Computed values

CC(O)CCHO/Ir(100) | RPBE//rev-vdW-DF2 (remark: the same calculation in rev-vdW-DF2 missed its lab check) | formation energy (against CH4(g), H2O(g) and H2(g)): 6.74 eV
Cl-precovered Ru(0001) (5.9 Cl per nm²) with adsorbed SiH$_{3}$SiH$_{2}$, cell cross-section 1.02 nm^2 | RPBE//rev-vdW-DF2 (remark: the same calculation in rev-vdW-DF2 missed its lab check on clean surfaces; an adsorbate has partly split) | formation energy (against SiH4(g) and H2(g)): -1.39 eV
CHCHCCHCHCHC adsorbed on Rh(100) | RPBE//rev-vdW-DF2 (remark: the same calculation in rev-vdW-DF2 missed its lab check) | formation energy (against CH4(g) and H2(g)): 8.40 eV
atomic O coadsorbed with a pre-existing CO adlayer (11.2 nm⁻²) on Al-terminated RuAl(100), cell cross-section 1.07 nm^2 | optB88-vdW//rev-vdW-DF2 (remark: the same calculation in rev-vdW-DF2 missed its lab check on clean surfaces; the layer rearranges into a higher form than its reference, and a lower one may exist) | formation energy (against H2O(g) and H2(g)): -0.01 eV | change in adsorption energy from the clean surface (positive if weaker): 1.29 eV
interstitial O near the monoclinic HfO$_{2}$(001)/amorphous SiO$_{2}$ interface, 5.2 Å into the amorphous SiO2 from interface 2, bonded to 1 O + 2 Si at charge +1, bonded to 2 Si at charge -2, Fermi level at the VBM of monoclinic HfO2, against O2 molecules | r2SCAN meta-GGA (remark: one site in one model; the defect moves or rebonds away from this site; not converged with the cell's size; not checked against measurements) | formation energy (charge -2): 4.50 eV
Ga vacancy near the pseudomorphic Al$_{0.25}$Ga$_{0.75}$N/GaN(0001) interface, 4.2 Å into the GaN from interface 2, the N face, (000-1), of GaN against Al0.25Ga0.75N, at a site bonded to 4 N, Fermi level at the VBM of GaN, against α-Ga | HISS (remark: one site in one model; the defect moves or rebonds away from this site; a hybrid's energy for a metal is a doubtful reference; not checked against measurements) | formation energy (charge +4): 4.50 eV | formation energy (charge +2): 6.40 eV
fluorine interstitial defect in a-In-Zn-O, In/Zn = 2/1, site where it relaxes to a fluoride ion in the -1 charge state, d(F–Zn) = 2.07, 2.08, 2.24 Å, E$_{F}$ = E$_{C}$, μ_F = ½E(F$_{2}$) | HISS (remark: a learned potential made the glass; not checked against measurements; one site in one model) | formation energy (charge -1): -3.16 eV
cyclo[CCCHCHCHCH] adsorbed on Ru/Si-terminated CsCl-type RuSi(110) precovered with 12.3 Si per nm², 0.97 nm² cell | rev-vdW-DF2 (remark: this method missed its lab check on clean surfaces) | formation energy (against CH4(g) and H2(g)): 6.21 eV | change in adsorption energy from the clean surface (positive if weaker): -0.78 eV
O vacancy near the interface of Hf$_{0.5}$Zr$_{0.5}$O$_{2}$ on SiO$_{2}$ on Si(001), 2.7 Å into the amorphous SiO2 from interface 2, the first interface of SiO2 with Hf0.5Zr0.5O2, at a site bonded to 2 Si, Fermi level at the VBM of Si, against O2 molecules | HISS (remark: one site in one model; not converged with the cell's size; not checked against measurements) | formation energy (charge +2): 5.40 eV
NiCl adsorbed on (111)-oriented, Ni/Si-terminated NiSi after prior adsorption of 5.2 I atoms per nm², cell cross-section 1.16 nm^2 | rev-vdW-DF2 (remark: this method missed its lab check on clean surfaces; the layer rearranges into a higher form than its reference, and a lower one may exist) | formation energy (against Ni(s), HCl(g) and H2(g)): -1.33 eV | change in adsorption energy from the clean surface (positive if weaker): 0.57 eV
C_Si near the 4H-SiC(1$\bar{1}$00)/SiO$_{2}$ interface, 2.7 Å into the amorphous SiO2 from interface 1, at a site bonded to 4 O, Fermi level at the VBM of 4H-SiC, against graphite and Si | HSE06 hybrid DFT (remark: one site in one model; not checked against measurements) | formation energy (charge 0): 6.96 eV | formation energy (charge -2): 13.94 eV
CH$_{3}$CHCH on Si-terminated CoSi$_{2}$(111) with 16.1 preadsorbed Si atoms per nm², cell cross-section 1.12 nm^2 | optB88-vdW//rev-vdW-DF2 (remark: the same calculation in rev-vdW-DF2 missed its lab check on clean surfaces) | formation energy (against CH4(g) and H2(g)): 2.22 eV | change in adsorption energy from the clean surface (positive if weaker): -0.02 eV
CHOH on N(CH$_{3}$)$_{2}$/Mo(110) at a precoverage of 2.7 N(CH$_{3}$)$_{2}$/nm², cell cross-section 1.12 nm^2 | RPBE//rev-vdW-DF2 (remark: the same calculation in rev-vdW-DF2 missed its lab check on clean surfaces) | formation energy (against CH4(g), H2O(g) and H2(g)): 1.80 eV
Pt(CH3)(cod) adsorbed on Pt(111), cod: 1,5-cyclooctadiene | rev-vdW-DF2 (remark: this method missed its lab check) | formation energy (against Pt(s), CH4(g) and H2(g)): 7.03 eV
interstitial O near SiO$_{2}$ on Si-strained Si$_{0.5}$Ge$_{0.5}$(001), 0.4 Å into the Si0.5Ge0.5 from interface 1, bonded to 1 Ge + 1 Si at charge 0, Fermi level at the VBM of Si0.5Ge0.5, against O2 molecules | HISS (remark: one site in one model; includes a wider rearrangement of the stack; not checked against measurements) | formation energy (charge 0): -3.02 eV
SiCl$_{2}$N(CH$_{3}$)$_{2}$ surface species on a Mo$_{5}$Si$_{3}$(110) slab with silicon termination | rev-vdW-DF2 (remark: this method missed its lab check) | formation energy (against CH4(g), NH3(g), SiH4(g), HCl(g) and H2(g)): -1.70 eV